Calculated properties

Compound; System; Method; Remark; Result
non-crystalline In–Ga–Zn oxide with [In]:[Ga]:[Zn] = 3:1:1; "In atom (bonded to 6 O; to 5 O without the defect; 3.67 Å from the defect) at interstitial H (charge -1; as H on metal; nearest metals In at 1.8 Å, Ga at 1.9 Å, In at 2.8 Å, In at 3.0 Å and In at 3.2 Å)"; r2SCAN; "such values missed their lab check, which had only other elements; a learned potential made the glass; usually not the lowest form at this charge"; "C_Q (e²qQ/h) of ¹¹⁵In -217 MHz; EFG asymmetry parameter η 0.56"
a-In₂O₃; "In atom (bonded to 5 O; 3.31 Å from the defect) at interstitial H (charge +1; as a hydroxyl; nearest metals In at 2.6 Å, In at 2.8 Å, In at 2.9 Å, In at 3.2 Å and In at 3.3 Å)"; LAK on r²SCAN geometries; "such values missed their lab check, which had only other elements; a learned potential made the glass"; C_Q (e²qQ/h) of ¹¹⁵In 249 MHz
reduced-density amorphous InGaZnO₄ (ρ = 5.53 g cm⁻³); "In atom (with a share of the trapped electrons; neighbours O at 2.13, 2.15, 2.19 and 2.35 Å; nearest metal In at 3.10 Å; 1.92 Å from the defect) at an O vacancy (charge 0; the missing O was bonded to 2 In and 2 Zn; nearest metals In at 1.6 Å, In at 1.9 Å, Zn at 2.4 Å, Zn at 3.1 Å and Ga at 3.6 Å)"; r2SCAN; "such values missed their lab check, which had only other elements; a learned potential made the glass"; "C_Q (e²qQ/h) of ¹¹⁵In -91 MHz; EFG asymmetry parameter η 0.62"
amorphous indium zinc oxide with an atomic In:Zn ratio of 2:1; In atom (bonded to 5 O at 2.01 to 2.31 Å), quenched structure 1, no defects; HSE06 on r²SCAN geometries; "such values missed their lab check, which had only other elements; a learned potential made the glass"; C_Q (e²qQ/h) of ¹¹⁵In -269 MHz
non-crystalline In–Ga–Zn oxide with [In]:[Ga]:[Zn] = 5:1:6; In atom (bonded to 5 O at 2.05 to 2.25 Å), quenched structure 2, no defects; r²SCAN with semicore states; "such values missed their lab check, which had only other elements; a learned potential made the glass"; C_Q (e²qQ/h) of ¹¹⁵In 178 MHz
non-crystalline In–Ga–Zn oxide with [In]:[Ga]:[Zn] = 10:1:1; In atom (bonded to 6 O at 2.05 to 2.49 Å), quenched structure 4, no defects; LAK on r²SCAN geometries; "such values missed their lab check, which had only other elements; a learned potential made the glass"; C_Q (e²qQ/h) of ¹¹⁵In -201 MHz
amorphous In-Ga oxide (In:Ga = 3:1); "In atom (bonded to 6 O; 3.68 Å from the defect) at an O vacancy (charge 0; the missing O was bonded to 2 In and 1 Ga; nearest metals Ga at 1.6 Å, In at 2.0 Å, In at 2.6 Å, In at 2.9 Å and In at 3.7 Å)"; r2SCAN; "such values missed their lab check, which had only other elements; a learned potential made the glass"; "C_Q (e²qQ/h) of ¹¹⁵In 220 MHz; EFG asymmetry parameter η 0.68"
non-crystalline In–Ga–Zn oxide with [In]:[Ga]:[Zn] = 2:2:1; In atom (bonded to 5 O at 2.06 to 2.20 Å) (the lower in coupling of 2 such), quenched structure 5, no defects; r²SCAN with semicore states; "such values missed their lab check, which had only other elements; a learned potential made the glass"; C_Q (e²qQ/h) of ¹¹⁵In -193 MHz
non-crystalline In–Ga–Zn oxide with [In]:[Ga]:[Zn] = 4:2:3; "In atom (bonded to 6 O; 3.81 Å from the defect) at an O vacancy (charge 0; the missing O was bonded to 2 In and 2 Ga; nearest metals Ga at 1.5 Å, Ga at 1.9 Å, In at 2.4 Å, In at 2.5 Å and Zn at 3.5 Å)"; r2SCAN; "such values missed their lab check, which had only other elements; a learned potential made the glass; it may ionize in a larger cell"; "C_Q (e²qQ/h) of ¹¹⁵In -245 MHz; EFG asymmetry parameter η 0.25"
amorphous In-Ga oxide (In:Ga = 1:5); "In atom (neighbours O at 2.08, 2.09, 2.13, 2.18 and 2.20 Å; nearest metal Ga at 2.88 Å; 2.38 Å from the defect) at an O vacancy (charge +2; the missing O was bonded to 1 In and 2 Ga; nearest metals Ga at 2.0 Å, In at 2.4 Å, Ga at 2.5 Å, Ga at 3.4 Å and Ga at 3.7 Å)"; HSE06 on r²SCAN geometries; "such values missed their lab check, which had only other elements; a learned potential made the glass; the structure isn't a minimum in HSE06; includes a lasting rearrangement of the glass"; "C_Q (e²qQ/h) of ¹¹⁵In 378 MHz; EFG asymmetry parameter η 0.51"
non-crystalline In–Ga–Zn oxide with [In]:[Ga]:[Zn] = 1:3:2; "In atom (neighbours O at 2.12, 2.15, 2.16, 2.24, 2.29 and 2.32 Å; nearest metal Ga at 3.02 Å; 2.46 Å from the defect) at interstitial H (charge +1; as a hydroxyl; nearest metals Zn at 2.4 Å, In at 2.5 Å, In at 2.8 Å, Ga at 2.9 Å and Zn at 2.9 Å)"; HSE06 on r²SCAN geometries; "such values missed their lab check, which had only other elements; a learned potential made the glass"; "C_Q (e²qQ/h) of ¹¹⁵In 185 MHz; EFG asymmetry parameter η 0.87"
non-crystalline In–Ga–Zn oxide with [In]:[Ga]:[Zn] = 2:1:1; In atom (bonded to 6 O at 2.07 to 2.32 Å), quenched structure 3, no defects; HSE06 on r²SCAN geometries; "such values missed their lab check, which had only other elements; a learned potential made the glass"; C_Q (e²qQ/h) of ¹¹⁵In -223 MHz
amorphous In-Zn oxide (In:Zn = 1:1); "In atom (bonded to 5 O; 3.00 Å from the defect) at an O vacancy (charge 0; the missing O was bonded to 1 In and 3 Zn; nearest metals Zn at 1.5 Å, Zn at 1.7 Å, Zn at 1.7 Å, Zn at 2.7 Å and In at 3.0 Å)"; LAK on r²SCAN geometries; "such values missed their lab check, which had only other elements; a learned potential made the glass; it may ionize in a larger cell; includes a lasting rearrangement of the glass"; C_Q (e²qQ/h) of ¹¹⁵In 161 MHz
non-crystalline In–Ga–Zn oxide with [In]:[Ga]:[Zn] = 4:1:1; "In atom (neighbours O at 2.15, 2.15, 2.16, 2.18, 2.20 and 2.25 Å; nearest metal Ga at 3.14 Å; 2.71 Å from the defect) at interstitial H (charge +1; as a hydroxyl; nearest metals Zn at 2.2 Å, Zn at 2.3 Å, In at 2.7 Å, In at 2.7 Å and In at 2.8 Å)"; r2SCAN; "such values missed their lab check, which had only other elements; a learned potential made the glass; includes a lasting rearrangement of the glass"; "C_Q (e²qQ/h) of ¹¹⁵In 85 MHz; EFG asymmetry parameter η 0.56"
amorphous In-Ga oxide (In:Ga = 1:1); "In atom (bonded to 6 O; 2.85 Å from the defect) at an O vacancy holding one H (charge +1; as H on metal; the missing O was bonded to 2 In and 2 Ga; nearest metals In at 2.2 Å, Ga at 2.4 Å, Ga at 2.4 Å, In at 2.8 Å and Ga at 3.4 Å)"; LAK on r²SCAN geometries; "such values missed their lab check, which had only other elements; a learned potential made the glass"; C_Q (e²qQ/h) of ¹¹⁵In -299 MHz
amorphous In-Ga-Zn oxide (In:Ga:Zn = 2:1:3); "In atom (bonded to 6 O; 3.78 Å from the defect) at interstitial H (charge +1; as a hydroxyl; nearest metals Ga at 2.4 Å, In at 2.6 Å, In at 2.7 Å, In at 2.8 Å and In at 3.1 Å)"; LAK on r²SCAN geometries; "such values missed their lab check, which had only other elements; a learned potential made the glass"; C_Q (e²qQ/h) of ¹¹⁵In -222 MHz
non-crystalline In–Ga–Zn oxide with [In]:[Ga]:[Zn] = 5:1:3; "In atom (bonded to 5 O; 3.57 Å from the defect) at an O vacancy (charge 0; the missing O was bonded to 3 In and 1 Zn; nearest metals In at 1.7 Å, In at 1.8 Å, In at 2.7 Å, Zn at 2.7 Å and In at 3.6 Å)"; LAK on r²SCAN geometries; "such values missed their lab check, which had only other elements; a learned potential made the glass"; C_Q (e²qQ/h) of ¹¹⁵In -285 MHz
amorphous indium zinc oxide with an atomic In:Zn ratio of 5:1; "In atom (bonded to 5 O and 1 H; to 6 O without the defect; 1.95 Å from the defect) at an O vacancy holding two H (charge +2; as one H on metal and a hydroxyl; the missing O was bonded to 4 In and 1 Zn; nearest metals Zn at 2.0 Å, In at 2.3 Å, In at 2.6 Å, In at 2.7 Å and In at 2.8 Å)"; r2SCAN; "such values missed their lab check, which had only other elements; a learned potential made the glass"; "C_Q (e²qQ/h) of ¹¹⁵In -105 MHz; EFG asymmetry parameter η 0.64"
amorphous In-Ga oxide (In:Ga = 1:2); "In atom (bonded to 5 O; 2.67 Å from the defect) at an O vacancy holding one H (charge -1; as H on metal; the missing O was bonded to 2 In and 2 Ga; nearest metals Ga at 1.9 Å, Ga at 2.4 Å, In at 2.5 Å, In at 2.6 Å and In at 2.7 Å)"; HSE06 on r²SCAN geometries; "such values missed their lab check, which had only other elements; a learned potential made the glass; metals trap two of the electrons, and in HSE06 such forms are almost never as stable as charge +1"; C_Q (e²qQ/h) of ¹¹⁵In 499 MHz
non-crystalline In–Ga–Zn oxide with [In]:[Ga]:[Zn] = 1:3:6; "In atom (bonded to 5 O; 3.84 Å from the defect) at an O vacancy holding one H (charge +1; as H on metal; the missing O was bonded to 1 Ga and 3 Zn; nearest metals Ga at 1.7 Å, Zn at 2.1 Å, Zn at 2.4 Å, Zn at 2.8 Å and Zn at 3.3 Å)"; HSE06 on r²SCAN geometries; "such values missed their lab check, which had only other elements; a learned potential made the glass; the sign means little, as η is near 1"; C_Q (e²qQ/h) of ¹¹⁵In 188 MHz
amorphous indium zinc oxide with an atomic In:Zn ratio of 1:3; "In atom (bonded to 6 O; 3.66 Å from the defect) at an O vacancy (charge +2; the missing O was bonded to 4 Zn; nearest metals Zn at 2.4 Å, Zn at 2.5 Å, Zn at 2.6 Å, Zn at 2.6 Å and Zn at 3.3 Å)"; LAK on r²SCAN geometries; "such values missed their lab check, which had only other elements; a learned potential made the glass; includes a lasting rearrangement of the glass"; C_Q (e²qQ/h) of ¹¹⁵In -226 MHz